Simulation summary

| formula | symmetry | functional | result | experiment |
|---|---|---|---|---|
| Y2ScTiGe2 | Cmcm, #63 | DFT-r2SCAN | largest atom-resolved magnetic moment 1.26 Bohr magnetons; net magnetization 0.26 T; magnitude of the spin polarisation P at the Fermi energy 48 %; energy gain of the FM state over the most stable alternative spin configuration 76 meV per magnetic atom | - |
| MgAlB4 | P6/mmm | r²SCAN+rVV10 | E_f -0.2 eV atom⁻¹ | - |
| CsIr4Ge3 | P4/mmm, #123 | r²SCAN+rVV10 | modulus of rigidity (G) 36 GPa; tensile modulus 91 GPa | - |
| beta-tellurium dioxide | - | r²SCAN+D4 | E_f -1.1 eV atom⁻¹ | formation enthalpy -323 kJ/mol (orthorhombic) |